{"compound": "aqueous cleavage of the Si-Si bond of SiH(OSiH3)(SiH3)-SiH3 (a cluster model of silicon's native oxide) by HF2⁻ with NH4⁺", "system": "3 further explicit waters, etchant at 1 mol/L, its parts already together, associative path", "method": "PBE0-D3(BJ)/SMD//B3LYP-D4", "remark": "this method missed its lab check", "Gibbs free energy of the product complex relative to the separated reactants at 25 °C [kJ mol⁻¹]": -67.9}
{"compound": "aqueous cleavage of the Ge-O bond of Ge(OH)3-OSiH3 (a cluster model of SiGe's oxide) by oxalic acid", "system": "3 further explicit waters, etchant at 1 mol/L, associative path", "method": "PBE0-D3(BJ)/SMD//B3LYP-D4", "remark": "this method missed its lab check", "Gibbs free energy of the product complex relative to the separated reactants at 25 °C [kJ mol⁻¹]": 15.4}
{"compound": "aqueous cleavage of the Si-O bond of Si(OH)3-OH by water (helped by F⁻)", "system": "3 further explicit waters, etchant at 1 mol/L, associative path", "method": "r2SCAN-D4/SMD//B3LYP-D4", "remark": "this method missed its lab check", "Gibbs free energy of the product complex relative to the separated reactants at 25 °C [kJ mol⁻¹]": -2.5}
{"compound": "scission of the B–O bond in the borosilicate glass model cluster B(OH)2-OSi(OH)3 by aqueous OH⁻", "system": "6 further explicit waters, etchant at 1 mol/L, associative path", "method": "ωB97M-V/C-PCM//B3LYP-D4", "remark": "this method missed its lab check", "Gibbs free energy of the product complex relative to the separated reactants at 25 °C [kJ mol⁻¹]": -17.0}
{"compound": "Y–O bond cleavage by HCl in the yttrium silicate cluster model Y(OH)2(H2O)-OSi(OH)3 in aqueous solution", "system": "3 further explicit waters, etchant at 1 mol/L, its parts already together, a path on which the metal first binds the new group", "method": "PBE0-D3(BJ)/SMD//B3LYP-D4", "remark": "this method missed its lab check; includes the metal's uptake of water; the metal may hold too few waters; forms with a further bridge, which can be much lower, were left out", "Gibbs free energy of the product complex relative to the separated reactants at 25 °C [kJ mol⁻¹]": -79.9}
{"compound": "acidic hydrolysis of Si(SiH3)3–Cl (a cluster model for Si after halogen-based etching) at its Si–Cl bond by H3O⁺ in water", "system": "1 further explicit water, etchant at 1 mol/L, direct path with no adduct", "method": "PBE0-D3(BJ)/SMD//B3LYP-D4", "remark": "this method missed its lab check; a structure keeps a stray imaginary mode; with so few waters the separated reactants lie too high, so the etchant seems too reactive", "Gibbs free energy of the product complex relative to the separated reactants at 25 °C [kJ mol⁻¹]": 80.4}
{"compound": "Al-O bond scission in Al(OH)2(H2O)-OSi(OH)3 (Al silicate cluster model) by aqueous HF in the presence of H3O⁺", "system": "3 further explicit waters, etchant at 1 mol/L, its parts already together, a path on which the metal first binds the new group", "method": "PBE0-D3(BJ)/SMD//B3LYP-D4", "remark": "this method missed its lab check; includes the metal's uptake of water; the metal may hold too few waters; forms with a further bridge, which can be much lower, were left out", "Gibbs free energy of the product complex relative to the separated reactants at 25 °C [kJ mol⁻¹]": -64.9}
{"compound": "the aqueous cleavage of the Si-O bond of Si(OH)F2-OSiH3 (a cluster model of SiO2) by water", "system": "1 further explicit water, in pure water, associative path", "method": "LC-ωPBE-D3(BJ)/SMD//B3LYP-D4", "remark": "this method missed its lab check", "Gibbs free energy of the product complex relative to the separated reactants at 25 °C [kJ mol⁻¹]": 22.8}